Computed values

1. SmCo3B2 [P6/mmm], -2.4% uniaxial strain along [0001]: GGA-PBEsol unit cell dimension a 5.102 Å, c 2.822 Å, density 9.104 g/cm^3, mean NN distance 2.170 Å, smallest first-neighbour distance of samarium 2.822 Å, maximum first-shell Sm–neighbour separation r$_{max}$ 2.946 Å; vs experimental value: unstrained SmCo3B2 (P6/mmm): a = 5.101 Å (298 K)
2. kesterite CZGeS, -1% uniaxial strain along [110]: PET-OMat-S (machine-learned potential) mean atomic volume 19.0 Å3/atom